{"compound": "amorphous InGaZnO4 quenched at 270 K/ps", "system": "Ga atom (with a share of the trapped electrons; neighbours O at 1.86, 1.87 and 1.88 Å; nearest metal Zn at 2.54 Å; 1.76 Å from the defect) at an O vacancy (charge 0; the missing O was bonded to 2 Ga and 1 Zn; nearest metals Zn at 1.6 Å, Ga at 1.8 Å, Ga at 1.8 Å, Zn at 3.2 Å and In at 3.4 Å)", "method": "LAK ΔSCF on r²SCAN geometries", "remark": "not checked against measurements; a learned potential made the glass", "XPS chemical shift ΔE_b of the Ga 2p level relative to its mean in the defect-free film [eV]": -0.26}
{"compound": "bare Cu(111)", "system": "reaction [C4H9O3P]H* + Hf(OtBu)4 → [C4H9O3P]Hf(OtBu)3* + tBuOH (Hf(OtBu)4 = tetrakis(tert-butoxo)hafnium) at a full inhibitor layer of butylphosphonic acid (bound by BuPO3H2 → PC4H10O3* + ½ H2; 5.4 per nm²), less one molecule per cell,, 1.48 nm² cell", "method": "r²SCAN+rVV10", "remark": "not checked against measurements; a chelated product may be lower; a product has no bond to the surface, and might desorb; the reference layer relaxed to a lower form", "reaction energy from the separated reactants to the adsorbed products [eV]": 0.77}
{"compound": "a-SiO2 (4.1 OH/nm²)", "system": "Cl atom (in Cl4HOSi2; bonded to Si; one of 4 alike) of the adsorbed product of the step O-Si(SiCl3)Cl2* + H2O → O-Si(SiCl3)Cl(OH)* + HCl (earlier: Si2Cl6 binds at O-H and loses Cl as HCl; SiCl3 = trichlorosilyl), surface coverage 0.69 nm⁻²", "method": "r²SCAN ΔSCF on r²SCAN+rVV10 geometries", "remark": "not checked against measurements; one small patch, and a learned potential made the glass; the surface is metastable, as it has a lower form; the product may have lower forms", "Cl 2p3/2 binding energy shift relative to Cl bonded to Si in gas-phase Si2Cl6 [eV]": -0.70, "Cl 2p3/2 XPS shift due to initial-state effects, relative to Si-bound Cl in Si2Cl6 vapor [eV]": -0.16, "final-state contribution to the Cl 2p3/2 core-level shift relative to Cl bonded to Si in gas-phase Si2Cl6 [eV]": -0.54}
{"compound": "4H-SiC(11-20) with all other sites capped by H", "system": "reaction SiHCl3(g) → SiHCl2* + Cl* (dissociative adsorption; SiHCl2 goes to the C atom and Cl to the Si atom) at two bonded surface atoms (bare Si and bare C), periodic surface cell, 1.07 nm²", "method": "transition-state theory on HSE06-D3(BJ)//r²SCAN+rVV10", "remark": "r2SCAN+rVV10 missed its lab check on barriers", "lg(r/s⁻¹) per free surface site, gas → TS, 1 Torr, 1100 °C": 3.3, "lg(r/s⁻¹) per free surface site, gas → TS, 1 Torr, 1350 °C": 3.0, "lg(r/s⁻¹) per free surface site, gas → TS, 1 Torr, 1600 °C": 2.9}